Calculated properties

We ran mBJ on a neutral vacancy on the In sublattice in wolframite InNbO<sub>4</sub> (24-atom simulation cell) and found that its net spin moment of the cell is 3 μB and its largest spin moment on one atom is 1.321 μB.
We ran PET-MAD-S 1.6 (machine-learned potential) on a Mo-for-Zr substitution in C15 ZrV<sub>2</sub> (substituted fraction x = 1/8) and found that its substitution energy is -0.12 eV.